Calculated properties

Crystal	Symmetry	System	Functional	Remark	Result
Mn<sub>2</sub>Fe<sub>3</sub>Ge	P6<sub>3</sub>/mmc	-	r²SCAN	the magnetic order is undecided	largest atom-resolved magnetic moment 3.71 Bohr magnetons; net magnetization 2.11 T; Fermi-level spin polarization magnitude 14 %; magnetic energy difference ΔE = E<sub>other</sub> − E<sub>FM</sub> (lowest-energy other order) 3 meV per magnetic atom
Sc<sub>2</sub>SnTe	R-3m	(10-14) slab	r²SCAN	-	surface energy 0.58 J m-2
TiNb<sub>3</sub>C<sub>4</sub>	Cmmm	-	r²SCAN	-	modulus of rigidity (G) 213 GPa; Young's modulus (Y) 517 GPa
YRhGa<sub>3</sub>Ge	I4/mmm	(116) slab	r²SCAN	-	surface energy 0.76 J m-2
Ca<sub>2</sub>BeN<sub>2</sub>	I4/mmm	-	r²SCAN	-	enthalpy of formation -1.15 eV/atom
Rb<sub>2</sub>TiTeO<sub>6</sub>	R3	-	HSE	-	theoretical E<sub>g</sub>^dir 3.95 eV; theoretical band gap with SOC 3.95 eV
Ag2BiCuSe4	I-4	-	GGA-PBEsol	-	volume 25.7 A^3/atom
NaTl	Fd-3m	-	r2SCAN, with independent particles	-	imaginary part of the film's refractive index at 193 nm 1.43; optical constant n of the film at a wavelength of 193 nm 0.53; thickness for OD 3 at 193 nm 83 nm
A15 Mo<sub>3</sub>Sn	-	-	r²SCAN	-	volume 16.5 A^3/atom
Ni2(TeO3)Cl2	P21/m	-	r2SCAN+U	-	highest Γ-point phonon frequency without LO–TO splitting 793 1/cm; relative contribution of the strongest band to the total infrared intensity 23 %; I<sub>IR</sub> of the most intense line 815 km/mol per formula unit; ΣI_IR/V (all modes) 27.12 km/mol per Å³
CuHg<sub>2</sub>AlTe<sub>4</sub>	I-4	temperature: 300	Boltzmann equation in r2SCAN+rVV10	-	Tr(κ<sub>L</sub>)/3 at 300 K from DFT (r2SCAN) and the Boltzmann transport equation 1.16 W/m-K; smallest principal value of the lattice thermal conductivity tensor at 300 K from the Boltzmann transport equation with r²SCAN 1.15 W/m-K; max-to-min anisotropy ratio of the phonon thermal conductivity at 300 K from r²SCAN BTE calculations 1.03; mean relative phonon linewidth at 300 K (BTE, r2SCAN) 4.16 %; proportion of κ<sub>L</sub> due to wave-like phonon tunnelling at 300 K (Boltzmann equation, r2SCAN) 5.92 %
Sc<sub>5</sub>AsSe<sub>4</sub>	Immm	-	r²SCAN	-	phonon-limited resistivity at 300 K along the most conductive direction (r2SCAN, with any spin-orbit correction) 35.56 uOhm cm
NdNiSi2	Cmcm	(100) surface, no spin	r²SCAN	-	WF 3.94 eV
Cs4MgCl6	R-3c	-	HSE	-	theoretical band gap E<sub>g</sub> 6.06 eV
CaInBr<sub>3</sub>	Cmcm	(021) slab	r²SCAN	-	surface energy 0.15 J m-2
δ-Pd2Al3	P-3m1	(11-20) surface	r2SCAN+rVV10	-	WF 4.83 eV
Nb<sub>3</sub>Te	Pm-3n	-	r²SCAN	-	energy width of the hyperbolic regime 0.00 eV; C*<sub>ab</sub> 5; L* 83; a* (CIE 1976 L*a*b*) -2; yellowness (b*) 5; lowest plasma energy E<sub>p</sub> over electric-field directions 4.58 eV
ZrSb<sub>12</sub>O<sub>20</sub>	I23	-	r2SCANh	-	theoretical band gap E<sub>g</sub> 3.35 eV
Nb<sub>2</sub>SbO<sub>6</sub>F	Imma	(112) slab	r²SCAN	perhaps lowered by a distortion	surface energy 0.23 J m-2
ZnSnSb2	I-42d	-	r²SCAN	-	magnetization M 0.00 μB/atom
BaAu<sub>2</sub>GeSe<sub>4</sub>	I222	-	r2SCAN+rVV10	-	enthalpy of formation -0.77 eV/atom
monoclinic Bi<sub>4</sub>Ti<sub>3</sub>O<sub>12</sub>	-	-	r2SCANh	-	ion-clamped dielectric constant 5.86; minimum optical phonon frequency at q = 0 33 1/cm; wavenumber of the highest vibrational mode at the Brillouin zone center with TO–LO splitting 879 1/cm
HfTe<sub>4</sub>Cl<sub>6</sub>	P-1	-	rev-vdW-DF2	-	enthalpy of formation -1.08 eV/atom
Al<sub>11</sub>O<sub>15</sub>N	P1	(101) slab	r²SCAN	-	surface energy 1.99 J m-2